Calculated properties

Within r2SCAN+rVV10, Cs3 Sc2 Te6 Th1 (C2/m) is found to have a distance between the nearest scandium and tellurium atoms of 2.99 Å, a distance between the nearest thorium and tellurium atoms of 3.13 Å and a distance between the nearest cesium and tellurium atoms of 3.69 Å. Ag8 In3 (C2/m) was studied in r²SCAN, where its elastic stiffness constant C<sub>11</sub> equals 123 GPa, its elastic stiffness constant C<sub>12</sub> equals 86.1 GPa, its elastic stiffness constant C<sub>13</sub> equals 65.0 GPa, its elastic stiffness constant C<sub>22</sub> equals 102 GPa, its elastic stiffness constant C<sub>23</sub> equals 82.9 GPa and its elastic stiffness constant C<sub>33</sub> equals 122 GPa.